First-principles data

compound  space group  case  functional  remark  result
indium gallium oxide (amorphous, 1 In per 2 Ga)  -  O atom (bonded to 1 In and 2 Ga; 3.37 Å from the defect) at an O vacancy holding two H (charge 0; as two H on metals; the missing O was bonded to 1 In and 2 Ga; nearest metals Ga at 1.9 Å, In at 2.4 Å, In at 3.1 Å, Ga at 3.3 Å and Ga at 3.4 Å)  r²SCAN  not checked against measurements; a learned potential made the glass; includes a lasting rearrangement of the glass; with the core hole its sign may differ  initial-state O 1s binding-energy shift (relative to its element's mean in the defect-free film) -0.92 eV; initial-state O 1s binding-energy shift (relative to the same atom without the defect) -0.03 eV
α-quartz O2Si  P3221  Sn_Si–P_Si, charge +1, C1 symmetry, atom: the defect's P, with 4 O as neighbours  HSE06 at r2SCAN's lattice  -  single-atom (Einstein) wavenumber (stiffest axis, with all other atoms held) 787 cm-1
monolayer SnS2 on a polar monolayer of α-In2Se3-type Ga2Se3  -  1×1 on 1×1 cells, the polar layer strained to fit, the polar layer's dipole towards SnS2, which lies on its fourfold side  r2SCAN+rVV10  not checked against measurements; rough, as the gap is nearly or fully closed  interlayer binding energy 16.34 meV/Å²; interlayer spacing between the facing atomic planes 3.180 Å; electron transfer from the polar layer to SnS2 11.82 ×10¹² cm⁻²
amorphous InGaZnO4  -  O atom (bonded to 1 Ga and 2 Zn; to 1 In, 1 Ga and 2 Zn without the defect; 3.81 Å from the defect) at interstitial H (charge -1; as a hydroxyl; nearest metals Ga at 2.3 Å, In at 2.8 Å, In at 2.9 Å, In at 3.2 Å and In at 3.3 Å)  LAK on r2SCAN geometries  such values missed their lab check; a learned potential made the glass; it may ionize in a larger cell; metals trap two of the electrons, and in HSE06 such forms are almost never as stable as charge +1; the sign means little, as η is near 1  quadrupole coupling C_Q of ¹⁷O 2.91 MHz
gas-phase electron-impact ion-pair formation SF4Cl + e⁻ → SF3Cl⁺ (weakly bound complex) + F⁻ + e⁻  -  -  r2SCAN-D4//ωB97X-D3(BJ)  not checked against measurements  thermochemical threshold energy at 0 K 9.40 eV
a shorted capacitor of wurtzite Al0.67Sc0.33N (0001) between Pt(111) electrodes  -  8 cation planes thick, ordered alloy with zigzag chains of the rarer cation, fcc Pt strained to fit the film, abrupt single-domain model, with 1/3 N removed and 1/3 O added for each outermost cation at its top interface, polarized toward the top interface  TASK on r2SCAN+rVV10 geometries  not checked against measurements  shift of the top interface's electron barrier from the stoichiometric interface's -0.84 eV
a-HfO2/a-In3GaZn2O8 interface with a nearby oxygen vacancy  -  4.3 Å into the amorphous HfO2 from interface 2, at a site bonded to 3 Hf, Fermi level at the VBM of amorphous In3GaZn2O8, against O2 molecules  r²SCAN  one site in one model; a lower structure may be missing; not checked against measurements  formation energy (charge +2) -0.18 eV
Ga2O3 (amorphous)  -  O atom (neighbours Ga at 1.82 Å (which has 4 O), Ga at 1.84 Å (5 O), Ga at 1.85 Å (4 O)), defect-free, quenched sample 1, 1 eV broadening, energy scale calibrated to ZnO's measured peak  r2SCAN with a full core hole  not checked against measurements; a learned potential made the glass  peak cross-section of the O K-edge absorption (1st of 2 peaks) 1.32 Mb; peak cross-section of the O K-edge absorption (2nd of 2 peaks) 0.36 Mb
the reaction CH3C(CH2)O* → CH3C(CH)O* + H* on Cu(111)  -  -  RPBE//rev-vdW-DF2  -  activation barrier from the adsorbed reactant 1.14 eV
Si(100)-2×1 passivated with one OH/H pair per dimer, OH aligned along one side of the row, after OH-to-F exchange at 0.8 nm⁻²  -  recoil ejection of F from the surface, kick along the outward normal to the F atom, which has 1 F-Si bond to the surface and lies 0.59 Å below the highest atom, 1.18 nm² cell at 0 K  r²SCAN  -  length of its F-Si bond to the surface (before the kick) 1.63 Å; Bader charge of the kicked F (before the kick) -0.87 e
polar orthorhombic (Pca21) HfO2  -  (111) film at -2% biaxial strain  r²SCAN  not checked against measurements  lattice constant a 5.198 Å; lattice constant b 4.994 Å; lattice constant c 5.027 Å
oxygen vacancy (V_O) in amorphous indium zinc oxide with In:Zn = 1:1  -  162-atom sample no. 3  HSE06 + transition-state theory with r2SCAN prefactors  a learned potential made the glass; not checked against measurements  activation energy of the defect's diffusivity (charge +2, 100 to 400 °C) 0.89 eV; log10 of the diffusivity's Arrhenius prefactor in cm²/s (charge +2, 100 to 400 °C) -3.4
isolated Zr⁰–Hg⁰ atom pair  -  lowest electronic state found, head-on collision, by centre-of-mass energy  scalar-relativistic CCSD(T)  not checked against measurements  distance of closest approach (at 1 eV) 2.413 Å; distance of closest approach (at 3 eV) 2.152 Å; distance of closest approach (at 10 eV) 1.838 Å; distance of closest approach (at 30 eV) 1.540 Å; distance of closest approach (at 100 eV) 1.230 Å
β-Si3N4  P63/m  interstitial O next to interstitial O, charge -2, C1 symmetry, atom: the defect's O with the longer distance to its nearest Si, with 3 Si as neighbours  r²SCAN  the defect has a further local mode, which wasn't calculated  single-atom (Einstein) wavenumber (stiffest axis, with all other atoms held) 931 cm-1; single-atom (Einstein) wavenumber (middle axis, with all other atoms held) 578 cm-1; single-atom (Einstein) wavenumber (softest axis, with all other atoms held) 491 cm-1
monoclinic Al7BN8  Cm  C_N defect, an ordered alloy, on the 2a site with 1 B + 3 Al neighbours at a mean 1.83 Å  DD-RSH-CAM  this method missed its lab check  transition level above valence band (+3/+2) 1.30 eV; transition level below conduction band (+3/+2) 4.62 eV; transition level above valence band (+2/+1) 1.77 eV; transition level below conduction band (+2/+1) 4.15 eV
4H-CSi  P63mc  Ni_C defect, on the 2a site with 4 Si neighbours at a mean 1.89 Å  r2SCAN with HSE06 band edges  such peaks were too low in GaN; this method missed its lab check on levels  emission peak if radiative (electron capture at charge +2) 0.94 eV
interstitial N at the metastable form of the coincidence interface of C54 TiSi2(001) with N-terminated TiN(111)  -  one solute atom per 1.38 nm², matched at 7:19 surface cells, rotated by 4.2°, TiN strained by -3.1% and -3.6%, with a the shortest axis and c the longest  RPBE  the same calculation in r2SCAN missed its lab check; an idealized interface, with no sites tried inside the TiN; the clean interface may be only metastable; the fracture surfaces are metastable; the host has moments that may be an artifact; the conductor would break within itself first  Rice-Wang change in the work of separation per solute atom (negative if embrittling) (solute on the TiN fracture surface) 0.47 eV
La-doped zinc-blende Al0.83Sc0.17N (12.5% of cations replaced)  -  stress-free, one quasi-random Al34Sc8La6N48 cell  r2SCAN+rVV10  not checked against measurements  energy relative to the wurtzite phase 70.3 meV per formula unit
wurtzite AlN alloyed with Sc at 41.7% of the cation sites  -  (0001) film at 0% biaxial strain, one quasi-random Al28Sc20N48 cell, single domain  PBEsol  not checked against measurements  elastic constant C11 284 GPa; elastic constant C12 153 GPa; elastic constant C13 138 GPa; elastic constant C33 142 GPa; elastic constant C44 100 GPa
amorphous In-Ga-Zn-O (In:Ga:Zn = 1:1:4)  -  Ga atom (bonded to 4 O; 2.66 Å from the defect) at interstitial H (charge -1; as a hydroxyl; nearest metals Zn at 2.4 Å, Zn at 2.6 Å, Zn at 2.6 Å, Ga at 2.7 Å and In at 2.7 Å)  LAK on r2SCAN geometries  such values missed their lab check; a learned potential made the glass; the structure isn't a minimum in HSE06; it may ionize in a larger cell; metals trap two of the electrons, and in HSE06 such forms are almost never as stable as charge +1; the sign means little, as η is near 1  quadrupole coupling C_Q of ⁷¹Ga -11.0 MHz
amorphous In-Ga-Zn-O (In:Ga:Zn = 1:4:1)  -  Ga atom (bonded to 6 O; 3.71 Å from the defect) at an O vacancy holding one H (charge +1; as H on metal; the missing O was bonded to 3 Ga; nearest metals Ga at 1.8 Å, Ga at 2.0 Å, Ga at 2.2 Å, Ga at 3.1 Å and Zn at 3.1 Å)  HSE06 on r2SCAN geometries  such values missed their lab check; a learned potential made the glass  quadrupole coupling C_Q of ⁷¹Ga 4.6 MHz
product complex in the InF2 + SiCl3F abstraction channel of the gas-phase InF3 + SiCl3 reaction  -  doublet  ωB97X-D3(BJ)  -  entropy at 298 K and 1 bar relative to the separated reactants -147.9 J/(mol K); total Hirshfeld charge on the first reactant's atoms -0.25 e; net spin population on the first reactant's atoms 1.00
amorphous In-Ga-Zn-O (In:Ga:Zn = 2:1:1)  -  O atom (neighbours Zn at 2.07 Å (which has 4 O), In at 2.10 Å (5 O), In at 2.11 Å (5 O), In at 2.40 Å (6 O); 3.09 Å from the defect) at an O vacancy (charge +1; the missing O was bonded to 3 In and 1 Zn; nearest metals In at 2.1 Å, Zn at 2.2 Å, In at 2.2 Å, In at 2.6 Å and Ga at 3.3 Å)  HSE06 on r2SCAN geometries  a learned potential made the glass; it may ionize in a larger cell; this form is never the stable one in HSE06  net s spin on the atom (in its PAW sphere) 0.007 electrons; net p spin on the atom (in its PAW sphere) 0.037 electrons
surface reaction BH3(ads) + Cl(ads) → BH2(ads) + HCl(ads) on Mo(110) bearing 8.9 preadsorbed Cl per nm²  -  1.12 nm² cell  rev-vdW-DF2  -  B-H distance in the transition state (breaking bond) 1.73 Å; H-Cl distance in the transition state (forming bond) 1.58 Å; magnitude of the transition state's imaginary frequency (rigid slab) 844 cm-1; net Bader charge on the adsorbate in the transition state -0.95 e; zero-point correction to the forward barrier -0.14 eV
bare CoSi2(111), ending in a Si-Co-Si trilayer  -  N atom (bonded to H and 2 C, and to Si of the surface) of intact adsorbed HNEt2, coverage 0.91 per nm²  r2SCAN ΔSCF on r2SCAN+rVV10 geometries  its lab check passed, but had no case like this  core-level N 1s binding energy (from the Fermi level, calibrated to one measured line) 400.46 eV
Ru(0001) slab with an ordered (2×2) overlayer of O adatoms in threefold hcp positions (¼ monolayer)  -  surface Ru atom (bonded to O and 9 Ru, and to Cl of the adsorbate; 1.1 Å below the adsorbate-free surface's top heavy atom; one of 2 alike) beside intact adsorbed ZrCl4, coverage 0.99 per nm²  PBEsol ΔSCF on r2SCAN+rVV10 geometries  its lab check passed, but had no case like this  core-level Ru 3d5/2 binding energy (from the Fermi level, calibrated to one measured line) 280.07 eV; core-level Ru 3d5/2 binding-energy shift (relative to the substrate's own line) 0.08 eV
TS for gas-phase activation of HCl by CuI via oxidative addition to form CuHClI  -  triplet path  ωB97X-D3(BJ)  -  Cl-H distance (breaking bond) 1.42 Å; Cl-H Mayer bond order (breaking bond) 0.65; Cu-Cl distance (forming bond) 2.64 Å; Cu-Cl Mayer bond order (forming bond) 0.32; Cu-H distance (forming bond) 1.83 Å; Cu-H Mayer bond order (forming bond) 0.35
the gas-phase ion-pair formation e⁻ + TeO(OH) → TeO⁺ + OH⁻ + e⁻  -  -  r2SCAN-D4//ωB97X-D3(BJ)  not checked against measurements  thermochemical threshold energy at 0 K 10.52 eV
tetragonal Nb3Si  -  -  RPBE//rev-vdW-DF2  -  harmonic enthalpy of formation at 298 K -0.442 eV/atom
amorphous In-Ga-Zn-O (In:Ga:Zn = 3:1:2)  -  In atom (neighbours O at 2.05, 2.08, 2.20 and 2.29 Å; nearest metal In at 3.23 Å; 1.92 Å from the defect) with the most spin in its sphere at an O vacancy (charge +1; the missing O was bonded to 2 In and 1 Ga; nearest metals In at 1.9 Å, In at 2.1 Å, Ga at 2.3 Å, In at 3.3 Å and In at 3.7 Å)  HSE06 on r2SCAN geometries  a learned potential made the glass; it may ionize in a larger cell; this form is never the stable one in HSE06  net s spin on the atom (in its PAW sphere) 0.064 electrons; net p spin on the atom (in its PAW sphere) 0.056 electrons; net d spin on the atom (in its PAW sphere) 0.015 electrons
pristine (0001) facet of α-phase Al2O3  -  Br atom (in Br3Si; bonded to Si, and to Al of the surface; one of 3 alike) of reacted SiBr4 (split into Br3Si (on Al and O) and Br (on Al)), coverage 0.73 per nm²  r2SCAN ΔSCF on r2SCAN+rVV10 geometries  not checked against measurements; other products may be lower  core-level Br 3d5/2 binding-energy shift (relative to Br bonded to Si in gaseous SiBr4) -1.38 eV; initial-state part of the Br 3d5/2 shift (relative to Br bonded to Si in gaseous SiBr4) -0.30 eV; final-state (screening) part of the Br 3d5/2 shift (relative to Br bonded to Si in gaseous SiBr4) -1.08 eV
intermediate of the gas-phase ligand exchange Rh(C2H4)2(acac) + AlH3 → RhH(C2H4)2 + AlH2(acac)  -  singlet, with both the old and the new bonds; acac: acetylacetonate  ωB97M-V//ωB97X-D3(BJ)  not checked against measurements  enthalpy at 298 K relative to the separated reactants -154.7 kJ/mol